DFT results

Ni3Sn4 (R-3m) was studied in HSE, where its density of states within about 0.4 eV of the Fermi level equals 0.303 states/eV per atom.
Within r²SCAN, Mo_Sn (q = 0) in MoSn2 (I4/mcm) (24-atom cell) is found to have a density of states within about 0.4 eV of the Fermi level of 0.539 states/eV per atom.
Within r²SCAN, Va_Fe (q = 0) (site 1 of 4) in MnFe15 (Pm-3m) (32-atom cell) is found to have a density of states within about 0.4 eV of the Fermi level of 0.745 states/eV per atom, a spin polarisation near the Fermi level of -61.10 %, a net spin moment of the cell of 84.45 μB and a largest spin moment on one atom of 3.479 μB.
Within r2SCAN+rVV10, Zn_Fe in awaruite (Ni3Fe) (1 in 8) is found to have a density of states within about 0.4 eV of the Fermi level of 0.558 states/eV per atom, a spin polarisation near the Fermi level of -51.88 %, a net spin moment of the cell of 38.12 μB and a largest spin moment on one atom of 3.192 μB.
Within GGA-PBEsol, Nb_Sb in enargite-type Cu3SbS4 (1 in 4) is found to have a density of states within about 0.4 eV of the Fermi level of 0.256 states/eV per atom.
Within HISS, S_O in Zr9Mo4O3 (P6_3/mmc) (1 in 6) is found to have a density of states within about 0.4 eV of the Fermi level of 0.436 states/eV per atom.
Within GFN1-xTB (tight binding), P_Si (site 9 of 11) in Ge4Si11C (Pm) (1 in 22) is found to have a density of states within about 0.4 eV of the Fermi level of 0.154 states/eV per atom.
Va_Ag (q = 0) in Pd6NiAg (P4/mmm) (32-atom cell) was studied in HSEsol, where its density of states within about 0.4 eV of the Fermi level equals 0.470 states/eV per atom, its spin polarisation near the Fermi level equals -52.41 %, its net spin moment of the cell equals 13.47 μB and its largest spin moment on one atom equals 1.470 μB.
Within r²SCAN, Ga substituting for Hg in HgGeSe (P3m1) (25% Ga) is found to have a density of states within about 0.4 eV of the Fermi level of 0.250 states/eV per atom.
Within GFN1-xTB (tight binding), Si2C (disilicon carbide) (Cm) is found to have a density of states within about 0.4 eV of the Fermi level of 0.169 states/eV per atom.
Within r2SCAN+rVV10, S_i (q = 0) in Cu2Cr3SbS8 (R-3m) (28-atom cell) is found to have a density of states within about 0.4 eV of the Fermi level of 0.110 states/eV per atom, a spin polarisation near the Fermi level of -3.43 %, a net spin moment of the cell of 16 μB and a largest spin moment on one atom of 2.821 μB.
Sc5NO5 (C2/m) was studied in r²SCAN, where its density of states within about 0.4 eV of the Fermi level equals 0.242 states/eV per atom.
Within r²SCAN, HfPd3Te7Se (P3m1) is found to have a density of states within about 0.4 eV of the Fermi level of 0.410 states/eV per atom.
Within DFT-LDA, a neutral S vacancy (5-fold site) in Sc6ZrS8 (Fm-3m) (30-atom cell) is found to have a density of states within about 0.4 eV of the Fermi level of 0.496 states/eV per atom.
A neutral Ga vacancy in NbMnCoGa (F-43m) (32-atom cell) was studied in GGA-PBEsol (remark: doubtful: the average over energy may be far from the value at the Fermi level itself, and can even change the other way), where its density of states within about 0.4 eV of the Fermi level equals 1.131 states/eV per atom.
Within HSE, Ge_Pt (site 1 of 2) in D0c Pt3Al (1 in 24) is found to have a density of states within about 0.4 eV of the Fermi level of 0.369 states/eV per atom.